## BaRu2O8 (C2/m)
r²SCAN results
n(Ba 5p) per atom summed over filled states: 5.9
Ba 5p-band center vs. E_F (occupied states): -12.27 eV
n(Ru 4d) per atom summed over filled states: 5.2
Ru 4d-band center vs. E_F (occupied states): -6.92 eV
n(O 2p) per atom summed over filled states: 4.6
O 2p-band center vs. E_F (occupied states): -4.21 eV

## GeSiCl (P-3m1)
r²SCAN+rVV10 results
hole eff. mass (ab plane): 0.37 mₑ
m_h* (∥ c): 12 mₑ